Computed values

Formula; Space group; Theory; Optical absorption edge at 1 μm⁻¹ (direct transitions only) [eV]; Calculated blueshift of the absorption onset from the bandgap [eV]; Optical absorption edge at 10 μm⁻¹ (direct transitions only) [eV]; Coefficient of direct absorption for 589 nm light [per μm]; Theoretical maximum power conversion efficiency of a 0.5 μm thick solar cell from direct absorption [%]
C₄H₇LiO₆; P2₁/c; r2SCAN+rVV10 shifted to the HSE06 gap; 4.61; 0.10; 4.74; 0.00; 0.0
PdLi₂TeO₆; Pnn2; r2SCAN shifted to the HSE06 gap; 3.37; 0.19; 3.48; 0.00; 2.0
CoC₂O₄·4H₂O; P1̄; r2SCAN+U+rVV10 shifted to the HSE06 gap; 4.33; 0.01; 4.41; 0.00; 0.0
Cd₂K₂Si₂O₇; P3̄1m; r2SCAN shifted to the HSE06 gap; 5.53; 1.14; 6.13; 0.00; 0.0
CaGa2I8; C2/m; r2SCAN shifted to the HSE06 gap+SOC; 3.07; 0.15; 3.65; 0.00; 3.8
Al₃BC₃; P6₃/mmc; r2SCAN shifted to the HSE06 gap; 3.92; 1.30; 4.49; 0.00; 0.5
C₁₂H₁₆S₂; Pc; r2SCAN+rVV10 shifted to the HSE06 gap; 4.81; 0.20; 5.96; 0.00; 0.0
FeLiF₃; P2₁/m; r2SCAN+U shifted to the HSE06 gap; 6.26; 2.51; 8.08; 0.00; 0.0